gaseous SiClBr (name: bromochlorosilylene) was studied in r2SCAN-D4//ωB97X-D3(BJ), where its IE_ad equals 9.15 eV. Within CCSD(T)//ωB97X-D3(BJ), gaseous TiBr (name: titanium monobromide) (remark: not checked against measurements) is found to have an IE_ad of 6.98 eV, an E(neutral) − E(anion) with both at the neutral equilibrium geometry of 1.30 eV, an adiabatic EA of 1.36 eV and a vertical detachment energy of the anion of 1.42 eV. gaseous CHBrI2 (name: bromodiiodomethane) was studied in ωB97M-V//ωB97X-D3(BJ) (remark: not checked against measurements), where its adiabatic ionisation potential (AIP) for forming the rearranged cation equals 9.16 eV, its E(neutral) − E(anion) with both at the neutral equilibrium geometry equals 0.61 eV, its adiabatic EA equals 1.42 eV and its vertical detachment energy of the anion equals 2.59 eV. Within B2GP-PLYP-D3(BJ)//ωB97X-D3(BJ), gaseous AsH2(NEt2) (name: (diethylamino)arsine) (remark: not checked against measurements; the ion is at best metastable) is found to have an IE_ad of 7.50 eV, an adiabatic EA of -0.62 eV and a vertical detachment energy of the anion of 1.12 eV.